Computed values

According to r2SCAN, Mg₆Pt₂Rh [P3̄m1, trigonal] has a unscreened plasma energy of free electrons of 5.22 eV, a least unscreened plasma energy over polarisations of 4.97 eV, a lowest plasmon of 13.51 eV, a plasmonic quality −ε1/ε2 at 633 nm of 0.56, a sunlight absorbed by an opaque piece of 33 % and a daylight through a 10 nm film of 31 %.
According to r2SCAN, Co2NiZnN [P4/mmm] has a unscreened plasma energy of free electrons of 2.99 eV, a least unscreened plasma energy over polarisations of 2.93 eV, a lowest plasmon of 13.89 eV, a sunlight absorbed by an opaque piece of 52 %, a daylight through a 10 nm film of 31 % and a width of hyperbolic range of 0.00 eV.
At the r2SCAN level, PrTiGe [P4/nmm] shows a unscreened plasma energy of free electrons of 1.64 eV, a lowest plasmon of 14.80 eV, a sunlight absorbed by an opaque piece of 52 %, a daylight through a 10 nm film of 26 % and a mean interband ε2 from 800 to 2500 nm of 24.
According to r2SCAN, SrAg3Cd2 [P6/mmm] has a unscreened plasma energy of free electrons of 6.15 eV, a least unscreened plasma energy over polarisations of 5.18 eV, a lowest plasmon of 4.05 eV, a width of clear window above plasmon of 0.00 eV, a plasmonic quality −ε1/ε2 at 633 nm of 2.1 and a sunlight absorbed by an opaque piece of 23 %.
According to r2SCAN, Sc4Rh2Au [R-3m] has a unscreened plasma energy of free electrons of 3.68 eV, a least unscreened plasma energy over polarisations of 3.50 eV, a lowest plasmon of 12.21 eV, a plasmonic quality −ε1/ε2 at 633 nm of 0.23, a sunlight absorbed by an opaque piece of 46 % and a daylight through a 10 nm film of 34 %.
At the r2SCAN+rVV10 level, AuS₆Ta₂ [C2/m, monoclinic] shows a unscreened plasma energy of free electrons of 2.10 eV, a least unscreened plasma energy over polarisations of 0.54 eV, a lowest plasmon of 21.45 eV, an interband onset of 0.40 eV, a sunlight absorbed by an opaque piece of 66 % and a daylight through a 10 nm film of 50 %.
At the r2SCAN level, Sc11Pd4Al9 [Cmmm] shows a unscreened plasma energy of free electrons of 2.70 eV, a least unscreened plasma energy over polarisations of 1.52 eV, a lowest plasmon of 13.54 eV, a plasmonic quality −ε1/ε2 at 633 nm of 0.02, a sunlight absorbed by an opaque piece of 42 % and a daylight through a 10 nm film of 21 %.
At the r2SCAN level, Au₃Ga₂Sn [Pmma, orthorhombic] shows a unscreened plasma energy of free electrons of 6.02 eV, a least unscreened plasma energy over polarisations of 4.74 eV, a lowest plasmon of 12.30 eV, a plasmonic quality −ε1/ε2 at 633 nm of 0.60, a sunlight absorbed by an opaque piece of 25 % and a daylight through a 10 nm film of 19 %.
At the r2SCAN level, Co₂RhTi₅Zr₂ [P4/mbm, tetragonal] shows a unscreened plasma energy of free electrons of 2.47 eV, a least unscreened plasma energy over polarisations of 1.91 eV, a lowest plasmon of 15.17 eV, a sunlight absorbed by an opaque piece of 39 %, a daylight through a 10 nm film of 18 % and a width of hyperbolic range of 0.00 eV.
According to r2SCAN, Au₃CdMg₂Y₃ [Amm2, orthorhombic] has a unscreened plasma energy of free electrons of 3.91 eV, a least unscreened plasma energy over polarisations of 3.22 eV, a lowest plasmon of 11.71 eV, a plasmonic quality −ε1/ε2 at 633 nm of 0.27, a sunlight absorbed by an opaque piece of 37 % and a daylight through a 10 nm film of 25 %.
According to r2SCAN, Rh₂Sn₇Sr₃ [Cmmm, orthorhombic] has a unscreened plasma energy of free electrons of 3.80 eV, a least unscreened plasma energy over polarisations of 2.26 eV, a lowest plasmon of 12.15 eV, a plasmonic quality −ε1/ε2 at 633 nm of 0.28, a sunlight absorbed by an opaque piece of 40 % and a daylight through a 10 nm film of 34 %.
At the r2SCAN level, Bi₆GeZr₁₀ [P3̄1m, trigonal] shows a unscreened plasma energy of free electrons of 2.22 eV, a least unscreened plasma energy over polarisations of 1.82 eV, a lowest plasmon of 16.99 eV, a sunlight absorbed by an opaque piece of 46 %, a daylight through a 10 nm film of 26 % and a width of hyperbolic range of 0.00 eV.